DFT results

When tetragonal YPtInAl4 (space group P4/mmm, no. 123) is calculated with GGA-PBEsol, the atomic volume is 18.9 Å³/atom. When YCoGa5 (space group P4/mmm) is calculated with GGA-PBEsol, the atomic volume is 16.6 Å³/atom. We ran SevenNet-0 (machine-learned potential) on Y2Co2Ga (space group Immm) and found that its atomic volume is 18.5 Å³/atom. When monoclinic Ga4AlInAs2Sb4 (space group C2, no. 5) is calculated with HISS, the atomic volume is 27.3 Å³/atom.